Computed values

- Cd3Mg2S4Te(100) slab (I-4m2): r2SCAN meta-GGA surface energy 0.5 J/m2
- Ti3CO (C2/c), (33-1) surface: r2SCAN meta-GGA surface energy 1.7 J/m2
- Co2Fe2Ge(10-11) slab (R-3m): r2SCAN meta-GGA surface energy 2.2 J/m2
- Ge4Lu3Mn4(001) slab (Immm): r2SCAN meta-GGA surface energy 1.6 J/m2
- Be3Mn(211) slab (P4/mmm): r2SCAN meta-GGA surface energy 2.7 J/m2
- Mg2Rh3Si(20-25) slab (R-3m): r2SCAN meta-GGA surface energy 1.7 J/m2
- Co8Fe(631) slab (I4/mmm): r2SCAN meta-GGA surface energy 2.8 J/m2
- magnesium hafnate(01-15) slab (R3c): r2SCAN meta-GGA surface energy 1.9 J/m2
- Cr3Si-type trimolybdenum silicide(221) slab: r2SCAN meta-GGA surface energy 3.0 J/m2
- Br3CaNa(0001) slab (R-3): r2SCAN meta-GGA surface energy 0.1 J/m2
- AsCu3O4(112) slab (I-42m): r2SCAN meta-GGA surface energy 0.1 J/m2
- BCoEr(001) slab (Pnma), non-spin-polarized: r2SCAN meta-GGA surface energy 1.7 J/m2
- HfSnO4 (P2/c), (111) surface: r2SCAN meta-GGA surface energy 1.5 J/m2
- MnPd5Zn2(114) slab (I4/mmm): r2SCAN meta-GGA surface energy 1.5 J/m2
- Ba2SiSe4 (P21/m), (011) surface: r2SCAN+rVV10 surface energy 0.4 J/m2
- O10Si3SrY2(010) slab (P-1): r2SCAN meta-GGA surface energy 0.8 J/m2
- BPd2Y(20-23) slab (P6222): r2SCAN meta-GGA surface energy 1.8 J/m2
- Hf7N8 (P-1), (212) surface: r2SCAN meta-GGA surface energy 1.6 J/m2
- Cu2S2SeSn(310) slab (Cmc21): r2SCAN+rVV10 surface energy 0.5 J/m2
- Au2I3Br (P-1), (10-1) surface: r2SCAN+rVV10 surface energy 0.2 J/m2
- Ge5Mn12(12-32) slab (R32): r2SCAN meta-GGA surface energy 1.3 J/m2
- K2SiTe4Zn(100) slab (I-42m): r2SCAN meta-GGA surface energy 0.2 J/m2
- Ba2HfO6Ti(001) slab (P4mm): r2SCAN meta-GGA (remark: may be polar) surface energy 1.3 J/m2
- MoRu2 (Cmcm), (001) surface: r2SCAN meta-GGA surface energy 2.5 J/m2